At the r²SCAN level, an O atom (neighbours Zn at 1.91 Å (which has 4 O), In at 2.09 Å (5 O), In at 2.21 Å (5 O), In at 2.46 Å (5 O); 2.91 Å from the defect) at an O vacancy holding one H (charge +1; as H on metal; the missing O was bonded to 3 In and 2 Zn; nearest metals Zn at 1.9 Å, In at 2.1 Å, In at 2.5 Å, In at 2.7 Å and Zn at 2.7 Å) in amorphous In-Zn oxide (In:Zn = 1:2) (remark: such values missed their lab check; a learned potential made the glass) shows a quadrupole coupling C_Q of ¹⁷O of -3.86 MHz and a field-gradient asymmetry η of 0.86.

At the HSE06 on r2SCAN geometries level, an O atom (bonded to 3 In; 3.47 Å from the defect) at an O vacancy with one H 2.4 Å away (charge -1; as H on metal; the missing O was bonded to 1 In and 2 Ga; the metals nearest to the vacant site are Ga at 1.3 Å, In at 1.9 Å, Ga at 2.2 Å, Ga at 3.6 Å and In at 3.6 Å) in a-In-Ga-O (cation ratio In:Ga = 1:1) (remark: such values missed their lab check; a learned potential made the glass; metals trap two of the electrons, and in HSE06 such forms are almost never as stable as charge +1) shows a quadrupole coupling C_Q of ¹⁷O of 5.45 MHz.

At the HSE06 on r2SCAN geometries level, an O atom (bonded to 4 Zn; 3.60 Å from the defect) at interstitial H (charge -1; as a hydroxyl; nearest metals Zn at 2.5 Å, Zn at 2.5 Å, Zn at 2.6 Å, Zn at 2.6 Å and Zn at 2.9 Å) in a-Ga-Zn-O (cation ratio Ga:Zn = 1:5) (remark: such values missed their lab check; a learned potential made the glass; it may ionize in a larger cell; metals trap two of the electrons, and in HSE06 such forms are almost never as stable as charge +1; includes a lasting rearrangement of the glass) shows a quadrupole coupling C_Q of ¹⁷O of -2.42 MHz.

At the r²SCAN level, an O atom (bonded to 3 Ga at 1.81 to 1.95 Å) in In-Ga-Zn oxide (amorphous, 1:4:1 metal atomic ratio) (defect-free, melt-quenched sample 7) (remark: such values missed their lab check; a learned potential made the glass) shows a quadrupole coupling C_Q of ¹⁷O of 6.03 MHz and a field-gradient asymmetry η of 0.26.

At the r²SCAN level, an O atom (bonded to 3 In and 1 Zn at 2.07 to 2.16 Å) in a-In-Zn-O (cation ratio In:Zn = 2:1) (defect-free, melt-quenched sample 5) (remark: such values missed their lab check; a learned potential made the glass) shows a quadrupole coupling C_Q of ¹⁷O of -2.15 MHz and a field-gradient asymmetry η of 0.49.

At the HSE06 on r2SCAN geometries level, an O atom (bonded to 2 In and 1 Ga; 2.56 Å from the defect) at an O vacancy (charge 0; the missing O was bonded to 1 In and 2 Ga; nearest metals Ga at 1.5 Å, Ga at 1.6 Å, In at 2.3 Å, Zn at 2.9 Å and Zn at 2.9 Å) in amorphous In-Ga-Zn oxide (In:Ga:Zn = 1:2:1) (remark: such values missed their lab check; a learned potential made the glass) shows a quadrupole coupling C_Q of ¹⁷O of 6.93 MHz.

According to LAK on r2SCAN geometries, an O atom (bonded to 1 In, 1 Ga and 1 Zn; 2.96 Å from the defect) at an O vacancy (charge 0; the missing O was bonded to 1 In and 2 Zn; nearest metals Zn at 1.8 Å, In at 1.8 Å, Zn at 1.8 Å, In at 3.4 Å and In at 3.4 Å) in In-Ga-Zn oxide (amorphous, 1:3:2 metal atomic ratio) (remark: such values missed their lab check; a learned potential made the glass) has a quadrupole coupling C_Q of ¹⁷O of 4.29 MHz.

According to LAK on r2SCAN geometries, an O atom (bonded to 4 In; 3.34 Å from the defect) at interstitial H (charge -1; as a hydroxyl; nearest metals In at 2.6 Å, In at 2.6 Å, In at 2.8 Å, In at 2.9 Å and Zn at 2.9 Å) in amorphous In-Ga-Zn oxide (In:Ga:Zn = 10:1:1) (remark: such values missed their lab check; a learned potential made the glass; metals trap two of the electrons, and in HSE06 such forms are almost never as stable as charge +1; includes a lasting rearrangement of the glass) has a quadrupole coupling C_Q of ¹⁷O of 2.81 MHz.

According to r²SCAN, an O atom (bonded to 4 In; 2.92 Å from the defect) at an O vacancy with one H 4.2 Å away (charge -1; as H on metal; the missing O was bonded to 1 In and 2 Ga; the metals nearest to the vacant site are Zn at 1.7 Å, In at 1.8 Å, In at 2.3 Å, In at 2.4 Å and Ga at 3.5 Å) in amorphous In-Ga-Zn oxide (In:Ga:Zn = 4:1:1) (remark: such values missed their lab check; a learned potential made the glass; metals trap two of the electrons, and in HSE06 such forms are almost never as stable as charge +1) has a quadrupole coupling C_Q of ¹⁷O of 2.13 MHz and a field-gradient asymmetry η of 0.68.

At the HSE06 on r2SCAN geometries level, an O atom (bonded to 2 In and 2 Zn; 2.85 Å from the defect) at an O vacancy with one H 6.0 Å away (charge -1; as H on metal; the missing O was bonded to 1 In and 2 Ga; the metals nearest to the vacant site are In at 2.0 Å, Zn at 2.3 Å, Ga at 2.5 Å, Ga at 3.0 Å and In at 3.1 Å) in In-Ga-Zn oxide (amorphous, 2:3:1 metal atomic ratio) (remark: such values missed their lab check; a learned potential made the glass; it may ionize in a larger cell; metals trap two of the electrons, and in HSE06 such forms are almost never as stable as charge +1) shows a quadrupole coupling C_Q of ¹⁷O of 0.79 MHz.

At the r²SCAN level, an O atom (bonded to 4 In at 2.08 to 2.22 Å) in amorphous In-Ga oxide (In:Ga = 2:1) (defect-free, quenched sample 6) (remark: such values missed their lab check; a learned potential made the glass; the sign means little, as η is near 1) shows a quadrupole coupling C_Q of ¹⁷O of -1.80 MHz and a field-gradient asymmetry η of 0.96.

At the r²SCAN level, an O atom (bonded to 2 In and 1 Ga; 3.72 Å from the defect) at an O vacancy holding two H (charge 0; as two H on metals; the missing O was bonded to 3 In and 1 Zn; nearest metals In at 2.1 Å, In at 2.1 Å, Zn at 2.3 Å, In at 2.5 Å and Zn at 2.9 Å) in In-Ga-Zn oxide (amorphous, 3:1:1 metal atomic ratio) (remark: such values missed their lab check; a learned potential made the glass) shows a quadrupole coupling C_Q of ¹⁷O of 6.03 MHz and a field-gradient asymmetry η of 0.52.

According to r²SCAN, an O atom (bonded to 3 In and 1 Ga at 1.98 to 2.50 Å) in amorphous In-Ga oxide (In:Ga = 1:2) (defect-free, quenched sample 7) (remark: such values missed their lab check; a learned potential made the glass) has a quadrupole coupling C_Q of ¹⁷O of 3.97 MHz and a field-gradient asymmetry η of 0.57.

According to HSE06 on r2SCAN geometries, an O atom (bonded to 3 In and 1 Zn at 2.10 to 2.20 Å) in a-In-Zn-O (cation ratio In:Zn = 1:3) (defect-free, melt-quenched sample 6) (remark: such values missed their lab check; a learned potential made the glass) has a quadrupole coupling C_Q of ¹⁷O of 2.38 MHz.

At the LAK on r2SCAN geometries level, an O atom (bonded to 2 Ga and 1 Zn; 3.83 Å from the defect) at interstitial H (charge -1; as a hydroxyl; nearest metals Zn at 2.3 Å, Zn at 2.4 Å, Zn at 2.6 Å, Zn at 2.7 Å and Ga at 3.0 Å) in a-Ga-Zn-O (cation ratio Ga:Zn = 1:2) (remark: such values missed their lab check; a learned potential made the glass; metals trap two of the electrons, and in HSE06 such forms are almost never as stable as charge +1; includes a lasting rearrangement of the glass) shows a quadrupole coupling C_Q of ¹⁷O of 4.73 MHz.

According to r²SCAN, an O atom (bonded to 2 Ga and 1 Zn; 2.81 Å from the defect) at an O vacancy holding one H (charge -1; as H on metal; the missing O was bonded to 2 In, 1 Ga and 1 Zn; nearest metals Ga at 1.9 Å, Zn at 2.1 Å, In at 2.2 Å, In at 2.4 Å and In at 3.6 Å) in amorphous In-Ga-Zn oxide (In:Ga:Zn = 3:2:1) (remark: such values missed their lab check; a learned potential made the glass; it may ionize in a larger cell; metals trap two of the electrons, and in HSE06 such forms are almost never as stable as charge +1) has a quadrupole coupling C_Q of ¹⁷O of 5.98 MHz and a field-gradient asymmetry η of 0.24.

At the LAK on r2SCAN geometries level, an O atom (bonded to 2 In and 2 Zn; 2.45 Å from the defect) at an O vacancy (charge +2; the missing O was bonded to 3 In and 1 Zn; nearest metals In at 2.3 Å, In at 2.3 Å, In at 2.4 Å, Zn at 2.8 Å and Zn at 3.3 Å) in In-Ga-Zn oxide (amorphous, 2:1:3 metal atomic ratio) (remark: such values missed their lab check; a learned potential made the glass) shows a quadrupole coupling C_Q of ¹⁷O of -2.98 MHz.

At the r²SCAN level, an O atom (bonded to 1 In, 1 Ga and 2 Zn; 2.74 Å from the defect) at an O vacancy (charge 0; the missing O was bonded to 2 In, 1 Ga and 1 Zn; nearest metals Zn at 1.5 Å, Ga at 1.6 Å, In at 2.7 Å, In at 2.7 Å and Zn at 3.2 Å) in In-Ga-Zn oxide (amorphous, 2:1:2 metal atomic ratio) (remark: such values missed their lab check; a learned potential made the glass) shows a quadrupole coupling C_Q of ¹⁷O of -4.21 MHz and a field-gradient asymmetry η of 0.25.

According to LAK on r2SCAN geometries, an O atom (bonded to 1 In, 2 Ga and 1 Zn; 2.96 Å from the defect) at interstitial H (charge +1; as a hydroxyl; nearest metals In at 2.6 Å, In at 2.6 Å, In at 2.6 Å, Zn at 2.7 Å and Zn at 3.0 Å) in amorphous InGaZnO4 cooled from the melt at 3 K/ps (remark: such values missed their lab check; a learned potential made the glass) has a quadrupole coupling C_Q of ¹⁷O of 2.78 MHz.

According to HSE06 on r2SCAN geometries, an O atom (bonded to 1 Ga and 3 Zn at 1.86 to 2.05 Å) in In-Ga-Zn oxide (amorphous, 1:1:4 metal atomic ratio) (defect-free, melt-quenched sample 5) (remark: such values missed their lab check; a learned potential made the glass) has a quadrupole coupling C_Q of ¹⁷O of -2.53 MHz.

At the HSE06 on r2SCAN geometries level, an O atom (bonded to 4 Zn at 1.92 to 2.10 Å) in In-Ga-Zn oxide (amorphous, 1:3:6 metal atomic ratio) (defect-free, melt-quenched sample 5) (remark: such values missed their lab check; a learned potential made the glass) shows a quadrupole coupling C_Q of ¹⁷O of -1.69 MHz.

According to r²SCAN, an O atom (bonded to 2 Ga; 2.85 Å from the defect) at an O vacancy holding one H (charge -1; as H on metal; the missing O was bonded to 3 Ga; nearest metals Ga at 1.8 Å, Ga at 1.8 Å, Ga at 2.0 Å, Ga at 3.3 Å and Ga at 3.6 Å) in a-In-Ga-O (cation ratio In:Ga = 1:5) (remark: such values missed their lab check; a learned potential made the glass; metals trap two of the electrons, and in HSE06 such forms are almost never as stable as charge +1) has a quadrupole coupling C_Q of ¹⁷O of -6.91 MHz and a field-gradient asymmetry η of 0.24.

According to r²SCAN, an O atom (bonded to 3 Ga; 3.58 Å from the defect) at interstitial H (charge +1; as a hydroxyl; nearest metals Ga at 2.4 Å, Zn at 2.5 Å, Zn at 2.6 Å, Ga at 2.8 Å and Ga at 3.1 Å) in amorphous Ga-Zn oxide (Ga:Zn = 2:1) (remark: such values missed their lab check; a learned potential made the glass) has a quadrupole coupling C_Q of ¹⁷O of 5.27 MHz and a field-gradient asymmetry η of 0.79.

At the LAK on r2SCAN geometries level, an O atom (bonded to 4 Zn; 3.05 Å from the defect) at an O vacancy holding one H (charge +1; as H on metal; the missing O was bonded to 4 Zn; nearest metals Zn at 1.9 Å, Zn at 1.9 Å, Zn at 2.1 Å, Zn at 2.6 Å and Zn at 3.2 Å) in a-In-Zn-O (cation ratio In:Zn = 1:5) (remark: such values missed their lab check; a learned potential made the glass) shows a quadrupole coupling C_Q of ¹⁷O of -2.11 MHz.

At the r²SCAN level, an O atom (bonded to 1 Ga and 2 Zn; 2.74 Å from the defect) at interstitial H (charge +1; as a hydroxyl; nearest metals Ga at 2.4 Å, Zn at 2.5 Å, Ga at 2.6 Å, Zn at 3.1 Å and Zn at 3.1 Å) in a-Ga-Zn-O (cation ratio Ga:Zn = 1:1) (remark: such values missed their lab check; a learned potential made the glass; includes a lasting rearrangement of the glass) shows a quadrupole coupling C_Q of ¹⁷O of 4.54 MHz and a field-gradient asymmetry η of 0.52.

At the LAK on r2SCAN geometries level, an O atom (bonded to 3 Ga; 3.02 Å from the defect) at an O vacancy with two H 2.7 and 4.2 Å away (charge +2; as one H on metal and a hydroxyl; the missing O was bonded to 3 Ga; the metals nearest to the vacant site are Ga at 2.0 Å, Ga at 2.1 Å, Ga at 2.4 Å, Ga at 2.8 Å and Ga at 3.4 Å) in a-Ga-Zn-O (cation ratio Ga:Zn = 5:1) (remark: such values missed their lab check; a learned potential made the glass) shows a quadrupole coupling C_Q of ¹⁷O of 3.99 MHz.

At the HSE06 on r2SCAN geometries level, an O atom (bonded to 3 In; 3.80 Å from the defect) at an O vacancy (charge +2; the missing O was bonded to 3 In; nearest metals In at 2.3 Å, In at 2.4 Å, In at 3.3 Å, In at 3.4 Å and In at 4.0 Å) in In2O3 in the amorphous phase (remark: such values missed their lab check; a learned potential made the glass; includes a lasting rearrangement of the glass) shows a quadrupole coupling C_Q of ¹⁷O of 4.04 MHz.

According to r²SCAN, an O atom (bonded to 3 In and 1 Zn; 3.12 Å from the defect) at an O vacancy holding one H (charge +1; as H on metal; the missing O was bonded to 2 In and 2 Zn; nearest metals Zn at 1.8 Å, In at 2.2 Å, In at 2.2 Å, Zn at 2.9 Å and Zn at 3.5 Å) in In-Ga-Zn oxide (amorphous, 5:1:3 metal atomic ratio) (remark: such values missed their lab check; a learned potential made the glass) has a quadrupole coupling C_Q of ¹⁷O of -1.61 MHz and a field-gradient asymmetry η of 0.47.

At the HSE06 on r2SCAN geometries level, an O atom (bonded to 2 In and 2 Zn; 3.08 Å from the defect) at an O vacancy (charge 0; the missing O was bonded to 1 In and 3 Zn; nearest metals In at 1.9 Å, Zn at 2.0 Å, Zn at 2.3 Å, Zn at 2.4 Å and In at 2.9 Å) in a-In-Zn-O (cation ratio In:Zn = 1:1) (remark: such values missed their lab check; a learned potential made the glass; it may ionize in a larger cell) shows a quadrupole coupling C_Q of ¹⁷O of 3.13 MHz.

At the r²SCAN level, an O atom (bonded to 3 Ga; 3.30 Å from the defect) at an O vacancy (charge 0; the missing O was bonded to 3 Ga; nearest metals Ga at 1.4 Å, Ga at 1.7 Å, Ga at 2.5 Å, Ga at 3.3 Å and Ga at 3.4 Å) in Ga2O3 in the amorphous phase (remark: such values missed their lab check; a learned potential made the glass) shows a quadrupole coupling C_Q of ¹⁷O of 6.85 MHz and a field-gradient asymmetry η of 0.41.

According to r²SCAN, an O atom (bonded to 2 In and 2 Zn at 2.01 to 2.27 Å) in a-In-Zn-O (cation ratio In:Zn = 5:1) (defect-free, melt-quenched sample 5) (remark: such values missed their lab check; a learned potential made the glass) has a quadrupole coupling C_Q of ¹⁷O of 3.68 MHz and a field-gradient asymmetry η of 0.48.

According to HSE06 on r2SCAN geometries, an O atom (bonded to 1 In and 3 Zn; 3.69 Å from the defect) at an O vacancy with one H 2.5 Å away (charge -1; as H on metal; the missing O was bonded to 2 In and 2 Zn; the metals nearest to the vacant site are In at 1.6 Å, In at 1.9 Å, In at 2.5 Å, Zn at 2.5 Å and Zn at 2.8 Å) in In-Ga-Zn oxide (amorphous, 5:1:6 metal atomic ratio) (remark: such values missed their lab check; a learned potential made the glass; it may ionize in a larger cell; metals trap two of the electrons, and in HSE06 such forms are almost never as stable as charge +1; includes a lasting rearrangement of the glass; the sign means little, as η is near 1) has a quadrupole coupling C_Q of ¹⁷O of 2.00 MHz.